{"formula": "ordered Ga0.5Al0.5Sb", "sg": "P-4m2, #115", "case": "substitutional Ru impurity at the Ga site (Ru_Ga), an ordered alloy", "xc": "r2SCAN+rVV10", "closest ruthenium–antimony distance, charge state +1 [Å]": 2.55, "magnitude of the Ru displacement from its lattice site for defect charge +1 [Å]": 0.08, "closest ruthenium–antimony distance, charge state 0 [Å]": 2.56, "magnitude of the Ru displacement from its lattice site for defect charge 0 [Å]": 0.07}